Calculations on Ba₂ZrTiO₆ (barium zirconium titanium oxide) in Fm-3m (+1.5% uniaxial strain along [111], other dimensions held) with r2SCAN0+SOC yield a theoretical minimum direct band gap of 4.841 eV.
With MACE-MPA-0+D3(BJ) (machine-learned potential), we obtain for Be₃Zn₂S₅ (beryllium zinc sulfide) in R3m an atomic volume of 16.1 Å3/atom.
Calculations on Pd₃Se₂ (palladium selenide) in R32 (at 2.5 GPa) with PBEsol yield an average DOS within approximately ±0.2 eV of the Fermi level of 0.343 states/eV per atom.
Calculations on Ga₂Al₂As₃Sb in Fmm2 with PET-MAD-S 1.6 (machine-learned potential) yield a Debye temperature from elastic constants of 323.4 K.
With PBEsol, we obtain for VIrSn intermetallic in F-43m a νH of 0.366, a longitudinal sound velocity vl (polycrystalline) of 4.799 km s⁻¹, a transverse wave speed cT in a polycrystalline solid of 2.208 km s⁻¹ and a Debye temperature from elastic constants of 281.6 K.
With PET-OMAD-S (machine-learned potential), we obtain for Ta2NbGe2 in P4/mbm a lowest zone-center optical phonon frequency (negative if imaginary) of 68.49 1/cm.
Calculations on Si₃C in P-3m1 (+3% uniaxial strain along [11-20]) with PBEsol yield an average DOS within approximately ±0.2 eV of the Fermi level of 0.198 states/eV per atom, a strain energy of 5.308 meV/atom and a uniaxial stress (tension positive) of 4.027 GPa.
Calculations on rutile SnO₂ in P4₂/mnm (-1.2% biaxial strain in the (100) plane) with r2SCAN+SOC yield a strain energy of 3.141 meV/atom and an average in-plane stress (tensile positive) of -3.472 GPa.
Calculations on MgNi₂P₂ (magnesium nickel phosphide) in I4/mmm with PBEsol yield a theoretical Eg of 0.00 eV.
With PET-OMat-S (machine-learned potential), we obtain for spinel ZnGa2O4 in Fd-3m an atomic volume of 10.8 Å3/atom.
With SevenNet-l3i5 (machine-learned potential), we obtain for Zr₃RhNi₂ intermetallic in P4/mmm an atomic volume of 17.2 Å3/atom.
Calculations on Cu₃AgIn intermetallic in Cm with vdW-DF3-opt1 yield an average DOS within approximately ±0.2 eV of the Fermi level of 0.284 states/eV per atom.